Simulation summary

## 3C-CSi (F4̄3m), O-on-C substitution (OC), in its lowest form at each charge
DFT-HSE06 results
remark: not checked against measurements
ε(+2/+1) − E_VBM at ΔV/V = -1.5% (hydrostatic): 1.985 eV
ε(+2/+1) − E_VBM at ΔV/V = +1.5% (hydrostatic): 1.965 eV
Ev-referenced +2/+1 charge-state transition energy at -2% biaxial strain in the (001) plane, most favourable orientation: 1.883 eV
Ev-referenced +2/+1 charge-state transition energy at +2% biaxial strain in the (001) plane, most favourable orientation: 1.786 eV
(+2/+1) charge transition level above the VBM at -1% strain under uniaxial stress along [110], most favorable defect orientation: 1.904 eV
(+2/+1) charge transition level above the VBM at +1% strain under uniaxial stress along [110], most favorable defect orientation: 1.924 eV

## GaN, Mg-on-Ga substitution paired with F in an interstitial position (Mg_Ga–Fᵢ), in its lowest form at each charge
DFT-HSE06 results
remark: not checked against measurements
ε(0/-1) − E_VBM at ΔV/V = -1.5% (hydrostatic): 1.273 eV
ε(0/-1) − E_VBM at ΔV/V = +1.5% (hydrostatic): 1.277 eV
defect level E(0/-1) − Ev, (001) biaxial strain of -2%: 1.319 eV
defect level E(0/-1) − Ev, (001) biaxial strain of +2%: 1.093 eV
(0/-1) charge transition level above the VBM at -1% strain under uniaxial stress along [100], most favorable defect orientation: 1.250 eV
(0/-1) charge transition level above the VBM at +1% strain under uniaxial stress along [100], most favorable defect orientation: 1.224 eV

## monoclinic HfO₂, vanadium-on-Hf substitution, in its lowest form at each charge
DFT-HSE06 results
remark: the supercell may bias an open shell's anisotropy; not checked against measurements
ε(+1/0) − E_VBM at ΔV/V = -1.5% (hydrostatic): 1.566 eV
ε(+1/0) − E_VBM at ΔV/V = +1.5% (hydrostatic): 1.631 eV
defect level E(+1/0) − Ev, (001) biaxial strain of -2%: 1.795 eV
defect level E(+1/0) − Ev, (001) biaxial strain of +2%: 1.518 eV
thermodynamic transition level ε(+1/0) relative to the valence band maximum, uniaxial stress along [100] giving -1% strain: 1.622 eV
thermodynamic transition level ε(+1/0) relative to the valence band maximum, uniaxial stress along [100] giving +1% strain: 1.558 eV

## Si, Y in an interstitial position (Yᵢ), in its lowest form at each charge
DFT-HSE06 results
ε(+3/+2) − E_VBM at ΔV/V = -1.5% (hydrostatic): 0.233 eV
ε(+3/+2) − E_VBM at ΔV/V = +1.5% (hydrostatic): 0.276 eV
Ev-referenced +3/+2 charge-state transition energy at -2% biaxial strain in the (001) plane, most favourable orientation: 0.082 eV
Ev-referenced +3/+2 charge-state transition energy at +2% biaxial strain in the (001) plane, most favourable orientation: 0.061 eV
(+3/+2) charge transition level above the VBM at -1% strain under uniaxial stress along [110], most favorable defect orientation: 0.165 eV
(+3/+2) charge transition level above the VBM at +1% strain under uniaxial stress along [110], most favorable defect orientation: 0.215 eV

## beta-N₄Si₃, Mg-on-Si substitution (MgSi), in its lowest form at each charge
DFT-HSE06 results
remark: the supercell may bias an open shell's anisotropy; not checked against measurements
ε(-1/-2) − E_VBM at ΔV/V = -1.5% (hydrostatic): 1.406 eV
ε(-1/-2) − E_VBM at ΔV/V = +1.5% (hydrostatic): 1.397 eV
defect level E(-1/-2) − Ev, (001) biaxial strain of -2%: 1.319 eV
defect level E(-1/-2) − Ev, (001) biaxial strain of +2%: 1.503 eV
(-1/-2) charge transition level above the VBM at -1% strain under uniaxial stress along [100], most favorable defect orientation: 1.398 eV
(-1/-2) charge transition level above the VBM at +1% strain under uniaxial stress along [100], most favorable defect orientation: 1.418 eV

## monoclinic O₂Zr (P2₁/c), Li-on-Zr substitution (LiZr), in its lowest form at each charge
DFT-HSE06 results
remark: not checked against measurements
ε(-1/-3) − E_VBM at ΔV/V = -1.5% (hydrostatic): 1.767 eV
ε(-1/-3) − E_VBM at ΔV/V = +1.5% (hydrostatic): 1.691 eV
defect level E(-1/-3) − Ev, (001) biaxial strain of -2%: 1.932 eV
thermodynamic transition level ε(-1/-3) relative to the valence band maximum, uniaxial stress along [100] giving -1% strain: 1.756 eV
thermodynamic transition level ε(-1/-3) relative to the valence band maximum, uniaxial stress along [100] giving +1% strain: 1.701 eV

## AlN, Hf-on-Al substitution (HfAl), in its lowest form at each charge
DFT-HSE06 results
remark: the spin is unsure; not checked against measurements
ε(0/-1) − E_VBM at ΔV/V = -1.5% (hydrostatic): 5.472 eV
ε(0/-1) − E_VBM at ΔV/V = +1.5% (hydrostatic): 5.405 eV
defect level E(0/-1) − Ev, (001) biaxial strain of -2%: 5.801 eV
defect level E(0/-1) − Ev, (001) biaxial strain of +2%: 5.094 eV
(0/-1) charge transition level above the VBM at -1% strain under uniaxial stress along [100], most favorable defect orientation: 5.512 eV
(0/-1) charge transition level above the VBM at +1% strain under uniaxial stress along [100], most favorable defect orientation: 5.380 eV

## rutile SnO2 (P42/mnm), Y on Sn's site, in its lowest form at each charge
DFT-HSE06 results
remark: the supercell may bias an open shell's anisotropy; not checked against measurements
ε(+1/0) − E_VBM at ΔV/V = -1.5% (hydrostatic): 0.303 eV
ε(+1/0) − E_VBM at ΔV/V = +1.5% (hydrostatic): 0.320 eV
defect level E(+1/0) − Ev, (001) biaxial strain of -2%: 0.331 eV
defect level E(+1/0) − Ev, (001) biaxial strain of +2%: 0.324 eV
thermodynamic transition level ε(+1/0) relative to the valence band maximum, uniaxial stress along [100] giving -1% strain: 0.314 eV
thermodynamic transition level ε(+1/0) relative to the valence band maximum, uniaxial stress along [100] giving +1% strain: 0.312 eV